First-principles data

Formula & Space group & Method & Remark & ω_max(Γ) [1/cm] \\
\hline
Fe₂Ni & Fm3̄m & DFT-LDA & without LO-TO splitting & 278 \\